## perovskite CaTiO3 with 1 Zn for Ti and 1 O vacancy in 8 formula units, lowest arrangement found, stress-free, space group P1, pseudocubic axes a ≤ b ≤ c, single domain at 0 K and fixed strain
DFT (PBEsol) results
remark: the same calculation in r2SCAN+rVV10 missed its lab check; the cell is polar, so this may be a frozen ferroelectric's response; r2SCAN+rVV10 overestimates undoped CaTiO3's permittivity
lowest principal static permittivity: 115
middle principal static permittivity: 141
highest principal static permittivity: 181

## zinc-blende GaAs (space group F4̄3m), tantalum interstitial defect, charge +2, spin 3/2, about Td symmetry, nucleus: As with 4 Ga at 2.37 to 2.47 Å, 5.05 Å from the atom with the most spin, mean of 4 alike
hybrid DFT (HSE06) results
quadrupole coupling eQVzz/h of ⁷⁵As: 60.4 MHz
field-gradient asymmetry η: 0.00
net spin on the atom (in its Voronoi cell): 0.003 electrons
net s spin on the atom (in its PAW sphere): 0.001 electrons